Compound  Space group  Case  Method  Result
monoclinic Ta2RuPt  #12  (0 0 1)-oriented surface, 9.7 Å slab  AM05  density of states within about 0.2 eV of the Fermi level 0.754 states/eV per atom
tetragonal Ti5In2Bi  #139  (1 0 0)-oriented surface, 8.4 Å slab  DFT-LDA  density of states within about 0.2 eV of the Fermi level 1.191 states/eV per atom
rhombohedral Ge4C  #166  (11-20)-oriented surface, 5.6 Å slab  HSE  density of states within about 0.2 eV of the Fermi level 0.251 states/eV per atom
Hf5TiRh4  P4/mmm  (101) surface, 9.6 Å film  HSEsol  density of states within about 0.2 eV of the Fermi level 0.588 states/eV per atom
tetragonal ZrRhAg2  #139  -  HSEsol  density of states within about 0.2 eV of the Fermi level 0.207 states/eV per atom; mean Fermi velocity 7.904 10⁵ m/s
rhombohedral Rh3Sn4  #166  -  r2SCAN+rVV10  density of states within about 0.2 eV of the Fermi level 0.406 states/eV per atom
monoclinic Ba3CuIn  #12  (1 1 0)-oriented surface, 8.4 Å slab  HSE  density of states within about 0.2 eV of the Fermi level 0.811 states/eV per atom
orthorhombic La2GaTe  #63  (0 0 1)-oriented surface, 4.4 Å slab  r2SCAN+SOC  density of states within about 0.2 eV of the Fermi level 0.576 states/eV per atom